At the MACE-MPA-0 (machine-learned potential) level, Ag₂AuIn (space group P4/mmm, tetragonal) (remark: without LO-TO splitting) shows a highest optical phonon frequency at Γ of 130 cm⁻¹.

At the SevenNet-l3i5 (machine-learned potential) level, Mg₄Sc₄ZnCu (space group Cmmm, orthorhombic) (remark: doubtful: it relaxed to a cell whose proportions differ from the given one's by over 8%; without LO-TO splitting) shows a highest optical phonon frequency at Γ of 218 cm⁻¹.

At the MACE-MPA-0 (machine-learned potential) level, Sn₂Ge₃C (space group P3m1, trigonal) (-1.2% biaxial strain in the (10-10) plane) (remark: without LO-TO splitting) shows a highest optical phonon frequency at Γ of 473 cm⁻¹.

At the PET-OMAD-S (machine-learned potential) level, SrCaPt₃Zn (space group R3m, rhombohedral) (at 5 GPa) (remark: without LO-TO splitting) shows a highest optical phonon frequency at Γ of 250 cm⁻¹.

According to BEEF-vdW, LaIn₂BiTe₄ (space group P2/m, monoclinic) (+2.4% biaxial strain in the (001) plane) (remark: doubtful: differences from other cells or methods may come from unequal k-meshes, smearings or other settings; without LO-TO splitting) has a highest optical phonon frequency at Γ of 120 cm⁻¹.

According to MACE-MPA-0 (machine-learned potential), Sr₃PdAs₄ (space group Immm, orthorhombic) (+2.4% biaxial strain in the (001) plane) (remark: without LO-TO splitting) has a highest optical phonon frequency at Γ of 199 cm⁻¹.

According to PBEsol, β-BaHfP₂O₈ (remark: without LO-TO splitting) has a highest optical phonon frequency at Γ of 1187 cm⁻¹.

At the r2SCAN level, Cs₄BeAs₂ (space group R3̄m, rhombohedral) (remark: without LO-TO splitting) shows a highest optical phonon frequency at Γ of 778 cm⁻¹.

At the PBEsol level, ordered Cs₂S₀.₅Se₀.₅ (space group R3̄m, rhombohedral) (remark: without LO-TO splitting) shows a highest optical phonon frequency at Γ of 150 cm⁻¹.

At the HSE12s level, AuPt (space group P-6m2) (remark: without LO-TO splitting) shows a highest optical phonon frequency at Γ of 134 cm⁻¹.

At the PBEsol level, PdAuAgIn (space group I-4m2) (remark: without LO-TO splitting) shows a highest optical phonon frequency at Γ of 169 cm⁻¹.

At the r2SCAN+D3(BJ)-ATM level, K5LiO2Po (space group P4/mmm) (remark: without LO-TO splitting) shows a highest optical phonon frequency at Γ of 812 cm⁻¹.

At the r2SCAN+rVV10 level, In₂ZrBr₆ (space group P3̄m1, trigonal) (remark: without LO-TO splitting) shows a highest optical phonon frequency at Γ of 226 cm⁻¹.

At the r2SCAN level, LiZn₂GaS₄ (space group I4̄2m, tetragonal) (at 5 GPa) (remark: without LO-TO splitting) shows a highest optical phonon frequency at Γ of 462 cm⁻¹.

At the r2SCAN level, HfNb5 (space group C2/m) (on the lattice of TiNb5) (remark: without LO-TO splitting) shows a highest optical phonon frequency at Γ of 200 cm⁻¹.

At the PBEsol level, TaRuCoCu (space group F-43m) (remark: without LO-TO splitting) shows a highest optical phonon frequency at Γ of 215 cm⁻¹.

According to PBEsol, ordered Sc₀.₅Al₀.₅N (space group P4/nmm, tetragonal) (at 4.5 GPa) (remark: without LO-TO splitting) has a highest optical phonon frequency at Γ of 786 cm⁻¹.

According to MACE-MPA-0 (machine-learned potential), CdZn₂STe₂ (space group I4̄m2, tetragonal) (+3% uniaxial strain along [001], other dimensions held) (remark: without LO-TO splitting) has a highest optical phonon frequency at Γ of 230 cm⁻¹.

At the CHGNet 0.3.0 (machine-learned potential) level, Cs₂K₂Cd₄AsP₃ (space group Cm, monoclinic) (at 2 GPa) (remark: without LO-TO splitting) shows a highest optical phonon frequency at Γ of 215 cm⁻¹.

At the LDA level, PdSnBi₂ (space group Cmmm, orthorhombic) (remark: without LO-TO splitting) shows a highest optical phonon frequency at Γ of 173 cm⁻¹.

According to HSE06, Sc₂RuPt (space group P4/mmm, tetragonal) (+3% biaxial strain in the (100) plane, other dimensions held) (remark: without LO-TO splitting) has a highest optical phonon frequency at Γ of 317 cm⁻¹.

At the HSE06 level, SbGa3P4 (space group P3m1) (remark: without LO-TO splitting) shows a highest optical phonon frequency at Γ of 376 cm⁻¹.

According to B3LYP+SOC, chalcopyrite CdSiAs₂ (space group I4̄2d, tetragonal) (+4.5% shear strain between [110] and [001]) (remark: without LO-TO splitting) has a highest optical phonon frequency at Γ of 377 cm⁻¹.

At the HSE06 level, Hf₂GaSb₃ (space group P4̄m2, tetragonal) (at 4.5 GPa) (remark: without LO-TO splitting) shows a highest optical phonon frequency at Γ of 216 cm⁻¹.

At the HSE06 level, ordered Mg₀.₇₅Hg₀.₂₅Te (space group P4̄3m, cubic) (remark: without LO-TO splitting) shows a highest optical phonon frequency at Γ of 266 cm⁻¹.

At the PET-OMAD-S (machine-learned potential) level, B₂PAs (space group I4̄2d, tetragonal) (remark: without LO-TO splitting) shows a highest optical phonon frequency at Γ of 775 cm⁻¹.

At the PBEsol level, Co₃Zn (space group P4/mmm, tetragonal) (remark: without LO-TO splitting) shows a highest optical phonon frequency at Γ of 278 cm⁻¹.

According to GAM, γ-TiCu (space group P4/nmm, tetragonal) (-1.2% biaxial strain in the (100) plane) (remark: without LO-TO splitting) has a highest optical phonon frequency at Γ of 314 cm⁻¹.

According to PET-OMat-S (machine-learned potential), Y₃SeP₂ (space group Immm, orthorhombic) (remark: without LO-TO splitting) has a highest optical phonon frequency at Γ of 294 cm⁻¹.

At the r2SCAN level, delta′-NbN (space group P63/mmc) (remark: without LO-TO splitting) shows a highest optical phonon frequency at Γ of 664 cm⁻¹.

At the PBEsol level, Cu₃AsS₄ (space group P4̄3m, cubic) (+2.4% biaxial strain in the (001) plane) (remark: without LO-TO splitting) shows a highest optical phonon frequency at Γ of 323 cm⁻¹.

According to r2SCAN, Cu₂CdSiS₂Se₂ (space group Fmm2, orthorhombic) (at 1 GPa) (remark: without LO-TO splitting) has a highest optical phonon frequency at Γ of 471 cm⁻¹.